When Cd₄BeTe₅(1110) surface (I4̄m2) is calculated with band alignment in G0W0 (on r2SCAN's bands), the ionization energy (G0W0) is 6.18 eV and the G0W0 electron affinity of the most stable surface is 4.10 eV.
We ran band alignment in G0W0 (on r2SCAN's bands) on Pb₃(BO₃)₂(001) surface (C2/m) and found that its ionization energy (G0W0) is 6.37 eV and its G0W0 electron affinity of the most stable surface is 1.96 eV.
When MoAs₂O₆(010) surface (Aea2) is calculated with band alignment in G0W0 (on r2SCAN's bands), the ionization energy (G0W0) is 8.51 eV and the G0W0 electron affinity of the most stable surface is 5.19 eV.
We ran band alignment in G0W0 (on r2SCAN's bands) on ZnRe₂O₈(0001) surface (P3̄m1) and found that its ionization energy (G0W0) is 10.60 eV and its G0W0 electron affinity of the most stable surface is 3.75 eV.
When the (010) surface of GeSe2 (Fdd2) (against: water) is calculated with band alignment in G0W0 (on r2SCAN's bands) (remark: about 0.4 eV more on a face of like energy), the ionization energy (G0W0) is 6.87 eV, the depth of the G0W0 quasiparticle conduction band edge below the vacuum level is 3.94 eV and the depth of the G₀W₀ valence band maximum below the water oxidation level at pH 7 is 1.61 eV.
When ordered ZnSe₀.₈₇₅S₀.₁₂₅(110) surface (F4̄3m) is calculated with band alignment in G0W0 (on r2SCAN's bands), the ionization energy (G0W0) is 6.89 eV, the depth of the G0W0 quasiparticle conduction band edge below the vacuum level is 4.09 eV, the CBM energy above the H⁺/H₂ redox level at pH 7 (G₀W₀) is -0.07 eV, the depth of the G₀W₀ valence band maximum below the water oxidation level at pH 7 is 1.64 eV and the min(HER margin, OER margin) at pH = 7 (G0W0, lowest-energy facet) is -0.07 eV.
When AgGaSeS(010) surface (Cc) (atoms: as cut) is calculated with band alignment in G0W0 (on r2SCAN's bands), the ionization energy (G0W0) is 6.15 eV and the depth of the G0W0 quasiparticle conduction band edge below the vacuum level is 4.23 eV.
When the (0001) surface of TlAsO3 (R-3) is calculated with band alignment in G0W0 (on r2SCAN's bands), the ionization energy (G0W0) is 6.45 eV and the G0W0 electron affinity of the most stable surface is 2.02 eV.